{"compound": "dissociation of adsorbed CH3C(C)N into adsorbed CH3CC and N on Co(0001)", "method": "rev-vdW-DF2", "stretched C-N bond length in the TS geometry (bond breaking) [Å]": 1.97, "ν‡ (magnitude of the imaginary frequency, fixed slab) [1/cm]": 420, "Q_ads^TS (Bader, net) [e]": -1.20, "ZPE correction to Ea,fwd [eV]": -0.07}
{"compound": "N atom transfer from adsorbed CH3N to the Si-terminated NiSi2(111) surface, leaving CH3*", "method": "rev-vdW-DF2", "stretched C-N bond length in the TS geometry (bond breaking) [Å]": 2.20, "ν‡ (magnitude of the imaginary frequency, fixed slab) [1/cm]": 498, "Q_ads^TS (Bader, net) [e]": -1.51, "ZPE correction to Ea,fwd [eV]": -0.12}
{"compound": "the reaction CH2NH2* → CH2* + NH2* on Al-terminated Al3Ti(110)", "method": "rev-vdW-DF2", "stretched C-N bond length in the TS geometry (bond breaking) [Å]": 2.19, "ν‡ (magnitude of the imaginary frequency, fixed slab) [1/cm]": 374, "Q_ads^TS (Bader, net) [e]": -1.46, "ZPE correction to Ea,fwd [eV]": -0.18}
{"compound": "surface step CH3NC(CH3)NCH(ads) → CH3NC(CH3)N(ads) + CH(ads) on CsCl-structured RuSi(110) with mixed Ru/Si termination", "method": "rev-vdW-DF2", "stretched C-N bond length in the TS geometry (bond breaking) [Å]": 1.92, "ν‡ (magnitude of the imaginary frequency, fixed slab) [1/cm]": 481, "Q_ads^TS (Bader, net) [e]": -1.73, "ZPE correction to Ea,fwd [eV]": -0.06}